compound; case; theory; shortest distance from the molecule's Cl to the surface's Ru [Å]; shortest distance from the molecule's Hf to the surface's Ru [Å]; height of the precursor's Hf above the undisturbed layer's top heavy atom [Å]; net Bader charge of the adsorbed molecule [e]
clean Ru(0001); "trichloro(cyclopentadienyl)hafnium adsorbed on a full inhibitor layer of (dimethylamino)trimethylsilane (bound by SiMe3(NMe2) → SiC5H14N* + ½ H2; 1.9 per nm²), less one molecule per cell,, 1.57 nm² surface unit cell"; r2SCAN+rVV10; 2.44; 2.59; -2.2; -0.41